Simulation summary

According to r²SCAN, Cu2ZnO4 (space group I41/a) has a G of 56.3 GPa, a Young's modulus of elasticity of 150 GPa, a Poisson coefficient of 0.33, a volumetric mass density of 6.30 g/cm3, a bulk modulus of 146 GPa and a universal anisotropy index (5G_V/G_R + K_V/K_R − 6) of 0.95.
According to r²SCAN, SrMg4In15 (space group P4/mmm) has a G of 12.2 GPa, a Young's modulus of elasticity of 33.6 GPa, a Poisson coefficient of 0.37, a volumetric mass density of 6.33 g/cm3, a bulk modulus of 43.7 GPa and a universal anisotropy index (5G_V/G_R + K_V/K_R − 6) of 0.06.
At the r²SCAN level, MoAl3 (space group C2/m) shows a G of 108 GPa, a Young's modulus of elasticity of 260 GPa, a Poisson coefficient of 0.21, a volumetric mass density of 4.91 g/cm3, a bulk modulus of 147 GPa and a universal anisotropy index (5G_V/G_R + K_V/K_R − 6) of 0.32.
According to r²SCAN, Mg6AuBi2 (space group P-62m) has a G of 20.4 GPa, a Young's modulus of elasticity of 53.6 GPa, a Poisson coefficient of 0.32, a volumetric mass density of 6.01 g/cm3, a bulk modulus of 48.5 GPa and a universal anisotropy index (5G_V/G_R + K_V/K_R − 6) of 0.10.
At the r²SCAN level, Zr3Pd4 (space group R-3) shows a G of 31.7 GPa, a Young's modulus of elasticity of 89.0 GPa, a Poisson coefficient of 0.41, a volumetric mass density of 9.19 g/cm3, a bulk modulus of 156 GPa and a universal anisotropy index (5G_V/G_R + K_V/K_R − 6) of 0.48.
At the r²SCAN level, YSc2Zn (space group Immm) shows a G of 40.7 GPa, a Young's modulus of elasticity of 99.5 GPa, a Poisson coefficient of 0.22, a volumetric mass density of 4.26 g/cm3, a bulk modulus of 59.5 GPa and a universal anisotropy index (5G_V/G_R + K_V/K_R − 6) of 0.26.
According to r²SCAN, CaSn(PO4)2 (space group C2/m) has a G of 52.9 GPa, a Young's modulus of elasticity of 129 GPa, a Poisson coefficient of 0.22, a volumetric mass density of 3.83 g/cm3, a bulk modulus of 67.9 GPa and a universal anisotropy index (5G_V/G_R + K_V/K_R − 6) of 0.86.
According to r²SCAN, Ni2CuZn3 (space group P4/mmm) has a G of 51.7 GPa, a Young's modulus of elasticity of 140 GPa, a Poisson coefficient of 0.35, a volumetric mass density of 8.79 g/cm3, a bulk modulus of 155 GPa and a universal anisotropy index (5G_V/G_R + K_V/K_R − 6) of 5.9.
At the r²SCAN level, Sc16O15 (space group R-3m) shows a G of 99.0 GPa, a Young's modulus of elasticity of 251 GPa, a Poisson coefficient of 0.27, a volumetric mass density of 4.52 g/cm3, a bulk modulus of 181 GPa and a universal anisotropy index (5G_V/G_R + K_V/K_R − 6) of 0.21.
At the r²SCAN level, Na2LiBe2H7 (space group P-421m) shows a G of 18.1 GPa, a Young's modulus of elasticity of 44.6 GPa, a Poisson coefficient of 0.23, a volumetric mass density of 1.07 g/cm3, a bulk modulus of 27.7 GPa and a universal anisotropy index (5G_V/G_R + K_V/K_R − 6) of 0.17.
At the r²SCAN level, YMn2Al2C (space group P4/mmm) shows a G of 75.5 GPa, a Young's modulus of elasticity of 182 GPa, a Poisson coefficient of 0.21, a volumetric mass density of 4.81 g/cm3, a bulk modulus of 103 GPa and a universal anisotropy index (5G_V/G_R + K_V/K_R − 6) of 0.05.
At the r²SCAN+U level, Rb3CrF6 (space group Fm-3m) shows a G of 9.1 GPa, a Young's modulus of elasticity of 25.3 GPa, a Poisson coefficient of 0.39, a volumetric mass density of 3.80 g/cm3, a bulk modulus of 39.9 GPa and a universal anisotropy index (5G_V/G_R + K_V/K_R − 6) of 57.